According to harmonic transition-state theory on rev-vdW-DF2, the reaction CHCCCHO* + O* → CHCCCO* + OH* on the Ir(100) surface (remark: this method missed its lab check on barriers) has a 200 °C forward rate constant per site at unit coverages, log10(k/s⁻¹) of 3.2, a 300 °C forward rate constant per site at unit coverages, log10(k/s⁻¹) of 5.1, a 400 °C forward rate constant per site at unit coverages, log10(k/s⁻¹) of 6.4 and a log10 of the reverse rate coefficient in s⁻¹ per surface site at 300 °C, for unit coverages of the reacting species of 2.4. At the harmonic transition-state theory on rev-vdW-DF2 level, the surface reaction RuCl2(CO)3(ads) + Al(ads) → RuCl(CO)3(ads) + AlCl(ads) on Ru(0001) bearing 13.2 preadsorbed Al per nm² (simulation cell of 1.59 nm² in the surface plane) (remark: this method missed its lab check on clean surfaces' barriers; an adsorbed state may be short-lived; it may split as it lands; the surface itself rearranges; the search may have missed a lower arrangement of the layer; only an estimate, as no saddle converged; may be too fast, as any rise to the separated fragments isn't counted) shows a 200 °C forward rate constant per site at unit coverages, log10(k/s⁻¹) of 11.1, a 300 °C forward rate constant per site at unit coverages, log10(k/s⁻¹) of 11.6 and a 400 °C forward rate constant per site at unit coverages, log10(k/s⁻¹) of 11.9. At the harmonic transition-state theory on r²SCAN+rVV10//rev-vdW-DF2 level, the reaction Rh(EtCp)(chd)* → Rh(cyclo[CH2CHCHCHCHCH])(EtCp)* + H* on Rh(111) precovered with 5.7 NH per nm² (1.57 nm² cell, chd: 1,3-cyclohexadiene) (remark: the same calculation in rev-vdW-DF2 missed its lab check on clean surfaces' barriers; the slab's lower magnetic state isn't used; may be too fast, as any rise to the separated fragments isn't counted) shows a log10 k_fwd (s⁻¹) at 200 °C of 0.5, a log10 k_fwd (s⁻¹) at 300 °C of 2.7, a log10 k_fwd (s⁻¹) at 400 °C of 4.3 and a log₁₀ of the reaction probability per gas-surface collision at 300 °C, without blocking by the layer of -4.8. At the harmonic transition-state theory on RPBE//rev-vdW-DF2 level, the reaction MoH2Cp2* + O* → MoH2(Cp)* + cyclo[CH(O)CHCHCHCH]* on Mo(110) (remark: an adsorbate's ring lies on the surface, and has nearly left its metal) shows a 200 °C forward rate constant per site at unit coverages, log10(k/s⁻¹) of -13.8, a 300 °C forward rate constant per site at unit coverages, log10(k/s⁻¹) of -9.1 and a 400 °C forward rate constant per site at unit coverages, log10(k/s⁻¹) of -5.8. According to harmonic transition-state theory on rev-vdW-DF2, the surface reaction SiH3Cl* → SiH3* + Cl* on silicon-terminated tetragonal MoSi2(112) precovered with 1.8 C6H6/nm² (simulation cell of 1.65 nm² in the surface plane) (remark: this method missed its lab check on clean surfaces' barriers) has a log10 k_fwd (s⁻¹) at 200 °C of 4.9, a log10 k_fwd (s⁻¹) at 300 °C of 6.0, a log10 k_fwd (s⁻¹) at 400 °C of 6.8 and a log₁₀ of the reaction probability per gas-surface collision at 300 °C, without blocking by the layer of -5.3.